DFT results

| crystal | space group | case | theory | remark | result |
|---|---|---|---|---|---|
| AgInBi₂ intermetallic | Immm, no. 71 | - | DFT (PBE) | - | lattice constant a 3.541 Å; lattice constant b 4.676 Å; lattice constant c 13.87 Å; density 9.267 g/cm³; mean distance to the nearest neighbour 3.012 Å |
| tin(II) telluride | R3̄m, no. 166 | - | PBE+D3(BJ) | doubtful | density of states within about 0.2 eV of the Fermi level 0.065 states/eV per atom |
| Zn₃SiO₅ | P4/nmm, no. 129 | +0.5% biaxial strain in the (001) plane | PBE0@PBE | - | calculated smallest direct gap 4.151 eV |
| mercury(I) bromide | I4/mmm, no. 139 | +3.38% shear strain between [110] and [001] | rev-vdW-DF2 | - | hole mass (harmonic mean over directions) 0.713 m_e; energy relative to the unstrained cell 0.893 meV/atom; shear stress 0.277 GPa |